Simulation summary

According to rev-vdW-DF2, the (010) surface plane of CaWO4 (calcium tungsten oxide) [P2/c] (slab thickness = 17.3 Å) has a calculated band gap E_g of 3.71 eV.

At the DFT-HSE06 level, a substitutional zinc impurity at the iron site in edgarite (FeNb3S6) (1-in-4 replacement) shows a M_tot per cell of 2.69 μ_B and a maximum site-projected spin moment of 1.744 μ_B.